* surface obtained by adding 13.7 H atoms per nm² to bare Cu(111), recoil ejection of Cu from the surface, kick along the outward normal to the Cu atom, which has 9 Cu-Cu and 3 Cu-H bonds to the surface and lies 0.79 Å below the highest atom, 0.66 nm² cell at 0 K: r2SCAN molecular dynamics (remark: not checked against measurements) estimated outward kinetic energy of the ejected Cu atom after a recoil of 5.653 eV 0.16 eV, estimated outward kinetic energy of the ejected Cu atom after a recoil of 7.633 eV 2.24 eV